Simulation summary

Crystal, Symmetry, Case, Method, Result
(100)-oriented monoclinic Nb3Al8 surface, "C2/m, No. 12", 13.8 Å film, vdW-DF2, work function Φ 3.84 eV
(100)-oriented orthorhombic TiIn2 surface, "Cmmm, No. 65", 4.2 Å film, r2SCAN meta-GGA, N(E) within ~0.2 eV of E_F 1.155 states/eV per atom